Computed values

Formula & Symmetry & Functional & Volume [Å³/atom] \\
\hline
manganese indium silicide (MnInSi) & I4/mmm & r²SCAN & 16.6 \\